formula  system  theory  remark  thermochemical onset at 0 K [eV]
gas-phase dissociative ionization e⁻ + EtC≡CEt → CH3CH2CC + C2H5⁺ + 2 e⁻  parent molecule: 3-hexyne  B2GP-PLYP-D3(BJ)//ωB97X-D3(BJ)  this method's mean absolute error is over its lab check's limit  13.43
gas-phase ion-pair formation e⁻ + CF3CF=CHF → CHF=CF⁻ + CF3⁺ + e⁻  parent molecule: (Z)-1,2,3,3,3-pentafluoropropene  ωB97M-V//ωB97X-D3(BJ)  not checked against measurements  11.61
electron-impact ion-pair formation from gas-phase B(SH)2 yielding B(SH)⁺ and SH⁻  -  r2SCAN-D4//ωB97X-D3(BJ)  not checked against measurements  10.40
the gas-phase dissociative ionization e⁻ + TaCl2(NH2) → TaCl(NH2) + Cl⁺ + 2 e⁻  -  PBE0-D3(BJ)//ωB97X-D3(BJ)  not checked against measurements; a ground state's spin is unsure  17.92
gas-phase dissociative electron attachment e⁻ + TiCl(NMe2)2 → TiCl(NMe2)⁻ + NMe2  -  ωB97M-V//ωB97X-D3(BJ)  not checked against measurements; a ground state's spin is unsure  2.67
gas-phase ion-pair formation e⁻ + SiMeBr2 → SiMeBr⁺ + Br⁻ + e⁻  -  PBE0-D3(BJ)//ωB97X-D3(BJ)  not checked against measurements  7.90
the gas-phase ion-pair formation e⁻ + Ru(EtCp)Me(CO) → RuMe(CO)⁺ + EtCp⁻ + e⁻  -  r2SCAN-D4//ωB97X-D3(BJ)  not checked against measurements  9.63
the gas-phase dissociative ionization e⁻ + MoF5(NHtBu) → MoF4(NHtBu)⁺ + F + 2 e⁻  -  B2GP-PLYP-D3(BJ)//ωB97X-D3(BJ)  not checked against measurements  11.89
gas-phase dissociative ionization e⁻ + GeMe2(CF3) → GeMe2 + CF3⁺ + 2 e⁻  -  ωB97M-V//ωB97X-D3(BJ)  not checked against measurements; a structure keeps a stray imaginary mode  11.04
process e⁻ + CHF2CHF → CHF2⁻ + CHF (DEA, gas phase)  parent molecule: 1,2,2-trifluoroethyl radical  ωB97M-V//ωB97X-D3(BJ)  not checked against measurements  2.97
the gas-phase dissociative electron attachment e⁻ + AlCl2(NEtMe) → AlCl(NEtMe) + Cl⁻  -  ωB97M-V//ωB97X-D3(BJ)  not checked against measurements  1.62
the gas-phase dissociative ionization e⁻ + GaFI → GaF + I⁺ + 2 e⁻  -  CCSD(T)//ωB97X-D3(BJ)  not checked against measurements  10.90